First-principles data

Crystal	Space group	Case	Method	Remark	Equilibrium activation energy for diffusion by the W vacancy mechanism, relative to its most stable site (W-rich limit) [eV]	Activation energy for W-vacancy-mediated diffusion at equilibrium under C-rich conditions, referenced to the most stable site [eV]
WC	#187	Mg in solid solution, rich limits set by the pure elements or spontaneous vacancies, ignoring other compounds	optB86b-vdW on r2SCAN geometries	the same calculation in r2SCAN missed its lab check; may not be converged with the cell's size; this route is in doubt	9.25	8.76